Calculated properties

We ran MACE-MPA-0 (machine-learned potential) on HfTi2C2 (P63/mmc) and found that its E$_f$ is -0.8 eV atom⁻¹. We ran HSE06 hybrid DFT on TaNbCo (P4/nbm, #125) (remark: doubtful: it includes the strain energy of another functional's geometry) and found that its E$_f$ is 0.0 eV atom⁻¹. When ordered PbS$_{0.25}$Se$_{0.5}$Te$_{0.25}$ (I-42m, #121) is calculated with r2SCAN meta-GGA (remark: doubtful), the E$_f$ is -0.4 eV atom⁻¹. We ran DFT (PBEsol) on Pb$_3$Sn$_2$CdTe$_6$ (C2/m, #12) (remark: doubtful: it includes the strain energy of another functional's geometry) and found that its E$_f$ is -0.3 eV atom⁻¹.